[r2SCANh] Sc₂TiVO₆ [R3], Hf substituting for Sc (Hf_Sc) (site 2 of 2), with 12.5% hafnium (remark: not the ground state): computed widest gap near the Fermi level = 0.930 eV, computed gap between filled and empty levels = 0.000 eV, net spin moment of the cell = 13 μB, largest spin moment on one atom = 2.254 μB
[DFT-HSE06] ScGa₃Al₃N₇ [Cm]: computed widest gap near the Fermi level = 4.000 eV, computed gap between filled and empty levels = 4.000 eV
[mTASK] ScSb3Se3Te3 [Cm], neutral Se interstitial, 30-atom cell: computed widest gap near the Fermi level = 0.652 eV, computed gap between filled and empty levels = 0.652 eV
[DFT-HSE06] ordered Cd₀.₅Zn₀.₅S₀.₂₅Se₀.₇₅ [Amm2], Ga substituting for Cd (Ga_Cd), 1 out of 8: computed widest gap near the Fermi level = 1.581 eV, computed gap between filled and empty levels = 0.000 eV